{"formula": "CdMgHg2STe3", "sg": "Amm2, orthorhombic", "xc": "DFT (PBE)", "E − E(Pm ordering) [meV atom⁻¹]": -1.009}
{"formula": "Cd2SSe", "sg": "Pmc21, orthorhombic", "case": "Pmc21 ordering, 25% unlike pairs", "xc": "Stillinger-Weber (force field)", "E − E(Pm ordering) [meV atom⁻¹]": 1.359}
{"formula": "SnGe3C4", "sg": "R-3m, rhombohedral", "xc": "PW91", "remark": "doubtful: it includes the strain energy of another functional's geometry", "E − E(Pm ordering) [meV atom⁻¹]": 22.71}
{"formula": "ScAlB2N4", "sg": "P1", "case": "P1 order with 67% unlike pairs", "xc": "DFT (PBEsol)", "remark": "doubtful: the cells may differ in a second way, such as a distortion that only some of them made, so their differences needn't come from the stated change", "E − E(Pm ordering) [meV atom⁻¹]": -218.3}